[PET-OMat-S+D3(BJ) (machine-learned potential)] RbC2O2 (space group P-1), As substituting for C, 1 in 12: ΔE_sub = 1.69 eV
[MACE-MPA-0 (machine-learned potential)] RhZrMg (space group Pnma, orthorhombic), point defect Pd_Rh, 1 in 8: ΔE_sub = 0.14 eV
[DFT-PBEsol] Hf4NiAl (space group I422), Ge substituting for Al, 1 in 4: ΔE_sub = -1.37 eV
[SevenNet-l3i5 (machine-learned potential)] CdSnO3 (space group Pnma), Ge substituting for Sn, 1 in 8: ΔE_sub = 0.49 eV
[PET-OMat-S (machine-learned potential)] AlZr3C2 MAX phase, point defect Sn_Zr (6-fold site), 1 in 18: ΔE_sub = 5.80 eV
[r²SCAN+SOC] chalcopyrite CdGeAs2 (space group I-42d, tetragonal), point defect Bi_Cd, 1 in 8 (remark: doubtful: it includes the strain energy of another functional's geometry): ΔE_sub = 2.13 eV
[DFT-PBEsol] CuCa4 (space group Pm-3m, cubic), point defect Li_Cu, 1 in 8: ΔE_sub = 0.81 eV
[HSE06+D3(BJ)] orthorhombic SiAs2 (space group Pbam), In substituting for Si (site 1 of 2), 1 in 16: ΔE_sub = 1.01 eV
[revTPSS] ordered Ge0.125Si0.875 (space group R-3m, rhombohedral), point defect Sb_Ge, under +0.8% of biaxial strain in the (0001) plane ({111} on the underlying cubic axes), 1 in 4 (remark: doubtful: it includes the strain energy of another functional's geometry): ΔE_sub = 0.16 eV
[DFT-PBEsol] Sc4SeS3 (space group Cmmm), Cl substituting for S (site 1 of 2), 1 in 12: ΔE_sub = 1.86 eV
[MACE-MPA-0 (machine-learned potential)] Cr2Ta (space group Fd-3m, cubic), point defect Zr_Cr, 1 in 16: ΔE_sub = 2.16 eV
[DFT-PBEsol] Ga4Zr5 (space group P6_3/mcm, hexagonal), point defect Ta_Zr (14-fold site), 1 in 20: ΔE_sub = 0.50 eV